AlSi2O4(PO4) (P1, no. 1) by HSE06 -> theoretical energy gap 7.16 eV
LiAl2SbO6 (R3) by HSE06 -> theoretical energy gap 5.64 eV
InAl4Sb5 (Imm2, no. 44) by GW (G₀W₀@r²SCAN) -> theoretical energy gap 1.69 eV
rutile germanium oxide by DD-r²SCANH with spin-orbit coupling -> theoretical energy gap 4.80 eV; vs measured: band gap 4.68 eV (rutile)
Li2AlCl5 (P-1) by r²SCAN+rVV10 -> theoretical energy gap 6.00 eV
phosphorus oxynitride (C2, no. 5) by HSE06 -> theoretical energy gap 6.98 eV
ThRhBi (F-43m, no. 216) by r²SCAN+rVV10 -> theoretical energy gap 0.76 eV
benitoite (BaTiSi3O9) by HSE06 -> theoretical energy gap 5.08 eV
KTlSe (Pnma, no. 62) by G0W0 with spin-orbit coupling -> theoretical energy gap 1.08 eV
NiPdAs4 (P2_1/c, no. 14) by r²SCAN+rVV10 -> theoretical energy gap 0.00 eV
Li3PrSb2 (P-3m1, no. 164) by r2SCAN (remark: 4f levels left out) -> theoretical energy gap 0.00 eV
BaIn6Sb2 (P4/mmm) by r2SCAN -> theoretical energy gap 0.00 eV